Simulation summary

r²SCAN run on Pt2B (platinum boride) in No. 194, Hf incorporated on the Pt sublattice (Hf_Pt), 1 in 16 finished: density of states within about 0.4 eV of the Fermi energy = 0.375 states/eV per atom
r²SCAN run on Ti3WMo2B4 (titanium tungsten molybdenum boride) in No. 38, neutral Mo antisite on the Ti site (Mo_Ti) (10-fold site), 30-atom cell finished: density of states within about 0.4 eV of the Fermi energy = 0.304 states/eV per atom
r2SCAN+SOC run on NaIrPb2O6 (sodium iridium lead oxide) in No. 146, neutral H interstitial (H_i), 40-atom cell finished: density of states within about 0.4 eV of the Fermi energy = 0.335 states/eV per atom
r²SCAN run on Pd7Sn in Fm-3m, Pb substituting for Sn, 1 in 4 finished: density of states within about 0.4 eV of the Fermi energy = 1.086 states/eV per atom
r2SCAN+SOC run on Ni6SiS2 in No. 107, Ga incorporated on the Si sublattice (Ga_Si), 1 in 4 finished: density of states within about 0.4 eV of the Fermi energy = 0.603 states/eV per atom
HISS run on Sc-Rh-Ga compound Sc3RhGa2 in No. 123 finished: density of states within about 0.4 eV of the Fermi energy = 0.330 states/eV per atom
optB88-vdW run on Ba-Pd-Ga compound BaPdGa in No. 194, neutral O interstitial (O_i), 24-atom cell finished: density of states within about 0.4 eV of the Fermi energy = 0.693 states/eV per atom
GGA-PBEsol run on Ti-Ta-W-Co compound TiTaW2Co12 in No. 38 finished: density of states within about 0.4 eV of the Fermi energy = 0.962 states/eV per atom
r²SCAN run on Ca-Pd-Ni-Al compound CaPdNiAl5 in No. 44 finished: density of states within about 0.4 eV of the Fermi energy = 0.328 states/eV per atom
r²SCAN run on Ba2Al7Ge (barium aluminum germanide) in No. 115 finished: density of states within about 0.4 eV of the Fermi energy = 0.260 states/eV per atom
HSE06 run on KHg4As3 (potassium mercury arsenide) in No. 123 finished: density of states within about 0.4 eV of the Fermi energy = 0.247 states/eV per atom
HISS run on V-Ag compound V3Ag2 in No. 139, Fe incorporated on the vanadium sublattice (Fe_V) (8-fold site), 1 in 15 finished: density of states within about 0.4 eV of the Fermi energy = 0.530 states/eV per atom
r²SCAN run on Nb3Se4 (niobium selenide) in No. 176 finished: density of states within about 0.4 eV of the Fermi energy = 0.427 states/eV per atom
GGA-PBEsol run on AgAuTe in C2/m, Ca substituting for Ag, 1 in 8 finished: density of states within about 0.4 eV of the Fermi energy = 0.123 states/eV per atom
HSE06 run on Pd5Si in Cmcm, neutral Pd vacancy (next to 12 Pd), 36-atom cell finished: density of states within about 0.4 eV of the Fermi energy = 0.443 states/eV per atom
MS-B86bl run on Y3NiAl3Ge2 (yttrium nickel aluminum germanide) in No. 157, neutral missing Y atom (v_Y), 27-atom cell finished: density of states within about 0.4 eV of the Fermi energy = 0.401 states/eV per atom